Simulation summary

- gaseous Ti(NMe2)3(SMe), name: tris(dimethylamido)(methanethiolato)titanium: ωB97M-V//ωB97X-D3(BJ) (remark: not checked against measurements) vertical ionization energy 7.76 eV, adiabatic ionization energy 7.17 eV, adiabatic electron affinity 0.91 eV, anion vertical detachment energy 1.44 eV
- gaseous TaCl4Br, name: bromotetrachlorotantalum: CCSD(T)//ωB97X-D3(BJ) (remark: not checked against measurements) vertical ionization energy 10.80 eV, adiabatic ionization energy 9.85 eV, vertical electron affinity 2.35 eV, adiabatic electron affinity 2.63 eV, anion vertical detachment energy 2.82 eV
- gaseous MgCp(NHtBu), name: (tert-butylamido)(cyclopentadienyl)magnesium: B2GP-PLYP-D3(BJ)//ωB97X-D3(BJ) (remark: not checked against measurements) vertical ionization energy 7.41 eV, adiabatic ionization energy 7.17 eV
- gaseous TeH(OtBu), name: (tert-butoxo)hydridotellurium: ωB97M-V//ωB97X-D3(BJ) (remark: not checked against measurements) vertical ionization energy 8.30 eV, adiabatic electron affinity 0.75 eV, anion vertical detachment energy 1.92 eV
- gaseous NbCl5(NHMe2), name: pentachloro(dimethylamine)niobium: PBE0-D3(BJ)//ωB97X-D3(BJ) (remark: not checked against measurements) vertical ionization energy 10.10 eV, adiabatic ionization energy (the cation is in loosely held pieces) 8.63 eV, vertical electron affinity 2.49 eV, adiabatic electron affinity 2.85 eV, anion vertical detachment energy 3.06 eV
- gaseous MgCp(SiH3), name: (cyclopentadienyl)(silyl)magnesium: ωB97M-V//ωB97X-D3(BJ) (remark: not checked against measurements) vertical ionization energy 9.03 eV, adiabatic ionization energy 8.30 eV, adiabatic electron affinity 0.10 eV, anion vertical detachment energy 0.69 eV
- gaseous SnH(NMe2)2, name: bis(dimethylamido)hydridotin: CCSD(T)//ωB97X-D3(BJ) (remark: not checked against measurements) vertical ionization energy 6.86 eV, adiabatic ionization energy 6.25 eV, vertical electron affinity 1.37 eV, adiabatic electron affinity 2.09 eV, anion vertical detachment energy 2.45 eV
- gaseous Sn(allyl)2, name: bis(allyl)tin: CCSD(T)//ωB97X-D3(BJ) (remark: not checked against measurements) vertical ionization energy 7.77 eV, adiabatic ionization energy (the cation is rearranged) 7.30 eV, adiabatic electron affinity (the anion is rearranged) 0.73 eV, anion vertical detachment energy (the anion is rearranged) 1.21 eV
- gaseous Ta(SiH3)F4, name: tetrafluoro(silyl)tantalum: CCSD(T)//ωB97X-D3(BJ) (remark: not checked against measurements) vertical ionization energy 10.68 eV, adiabatic ionization energy (the cation is rearranged) 8.36 eV, vertical electron affinity 0.78 eV, adiabatic electron affinity 1.51 eV, anion vertical detachment energy 2.16 eV
- gaseous TiCl3(dmp), name: trichloro(3-dimethylaminopropyl)titanium: ωB97M-V//ωB97X-D3(BJ) (remark: not checked against measurements) vertical ionization energy 9.42 eV, vertical electron affinity 1.68 eV, adiabatic electron affinity 2.22 eV, anion vertical detachment energy 2.59 eV
- gaseous SiMe2(OtBu), name: (tert-butoxo)dimethylsilicon: CCSD(T)//ωB97X-D3(BJ) (remark: not checked against measurements) vertical ionization energy 7.02 eV, adiabatic ionization energy 5.77 eV, vertical electron affinity 0.39 eV, adiabatic electron affinity 1.03 eV, anion vertical detachment energy 1.60 eV
- gaseous InCp3, name: tris(cyclopentadienyl)indium: r2SCAN-D4//ωB97X-D3(BJ) (remark: not checked against measurements) vertical ionization energy 7.47 eV, adiabatic ionization energy 7.28 eV, adiabatic electron affinity (the anion is rearranged) 1.47 eV, anion vertical detachment energy (the anion is rearranged) 2.06 eV